Calculated properties

Crystal & Space group & System & Method & Remark & Result \\
\hline
ordered Sb₂Se₀.₅S₂.₅ & Cm, No. 8 & free-standing 2D crystal, number of layers: 1 & r²SCAN+D4 & doubtful & IP 5.7 eV \\
ZrSiC₂ & R3m, No. 160 & - & DFT-PBEsol & doubtful: the cell is unstable against strain in DFT & elastic stiffness constant C11 282.7 GPa; elastic stiffness constant C12 93.08 GPa; elastic stiffness constant C13 96.57 GPa; elastic stiffness constant C33 362.6 GPa; elastic stiffness constant C44 -18.32 GPa \\
ordered MgSn₀.₅Ge₀.₅O₃ & Cm, No. 8 & - & mBJ & doubtful & harmonic mean of the directional hole effective masses 6.155 m_e \\
HfNbCN & P3m1 & (11-20) surface, 4.6 Å film & DFT-PBE & - & density of electronic states g(E) within roughly 0.2 eV on either side of the Fermi level 0.749 states/eV per atom \\
AlNi₂As & Pmn2₁, No. 31 & (1 0 0) slab, 10.6 Å thick film & DFT-r2SCAN & - & work function φ 4.8 eV \\
WTiO4 & I-4m2 & (100) surface, 3.9 Å film & DFT-r2SCAN & - & work function φ 3.9 eV \\
VTi₂HfO₈ & P2/m, No. 10 & neutral vacancy on the oxygen sublattice (v_O) (next to 2 Ti and 1 V), simulation box of 24 atoms & WC & - & net spin magnetization integrated over the cell 4 μ_B; largest local spin magnetic moment μ_spin 1.686 μ_B \\
HgGa₁₅As₁₆ & I4̄3m, No. 217 & - & DFT-PBE & - & a 11.58 Å \\
Zr2TiSnN4Cl4 & Fmm2 & - & r²SCAN+D3(BJ) & - & calculated largest energy gap near the Fermi level 1.660 eV; calculated energy of the lowest unoccupied state relative to the highest occupied state 1.660 eV \\
Co₅Fe₂ & C2/m, No. 12 & (1 0 0) slab, 8.1 Å thick film & DFT-PBE & - & density of electronic states g(E) within roughly 0.2 eV on either side of the Fermi level 0.890 states/eV per atom; spin polarization near the Fermi level -63.10 %; largest local spin magnetic moment μ_spin 2.833 μ_B \\
cadmium dichloride & - & antimony substituting for cadmium (Sb_Cd) in a sheet, 25% Sb doping & DFT (LDA) & - & net spin magnetization integrated over the cell 1 μ_B; largest local spin magnetic moment μ_spin 0.328 μ_B \\
ordered Sr₀.₅Ca₀.₅H₂ & Pmn2₁, No. 31 & (1 0 0) slab, 9.3 Å thick film & PBE0@PBE & - & IP 5.4 eV \\